[r²SCAN] HfAu4Zn3 intermetallic (space group P4/mmm), 197Au Mössbauer resonance: quadrupole splitting (Au) = -0.40 mm/s, field gradient Vzz (Au) = -3.32 ×10²¹ V/m², field gradient's asymmetry (Au) = 0.88
[r²SCAN] YBiIrO6 (space group P-31c), 193Ir Mössbauer spectrum: quadrupole splitting (Ir) = 0.61 mm/s, field gradient Vzz (Ir) = 3.96 ×10²¹ V/m², field gradient's asymmetry (Ir) = 0.00
[r²SCAN] La8AuIn2 (space group C2/m), 197Au Mössbauer spectrum: quadrupole splitting (Au) = 1.25 mm/s, field gradient Vzz (Au) = 11.5 ×10²¹ V/m², field gradient's asymmetry (Au) = 0.38
[r²SCAN] La2IrSn8 intermetallic (space group P4/mmm), 193Ir Mössbauer resonance: quadrupole splitting (Ir) = 0.75 mm/s, field gradient Vzz (Ir) = 4.84 ×10²¹ V/m², field gradient's asymmetry (Ir) = 0.00